Computed values

compound, space group, method, result
HfTcSb, "I4/mmm, No. 139", r2SCAN, net magnetic moment μ 0.0 μB per atom
BiBeHBO4(OH), "P1, No. 1", an optimally tuned hybrid with spin-orbit coupling, theoretical bandgap energy 5.8 eV
NiCuAu2, "Fm-3m, No. 225", r2SCAN, formation energy 0.0 eV atom⁻¹
KNaB2C2N2H6, "P-3m1, No. 164", HSE06, volume 14 Å^3/atom